DFT results

r2SCAN+rVV10 predicts that a Cl atom (bonded to O of the surface) of reacted Cl2 (split into Cl (on O) and Cl (on In)) on adsorbate-free In₂O₃(111) in the bixbyite structure (surface coverage 0.56 nm⁻²) (remark: other products may be lower) has a bond length between adsorbate Cl and surface O of 1.70 Å and a height along the surface normal, measured from the adsorbate-free slab's topmost heavy atom of 1.8 Å.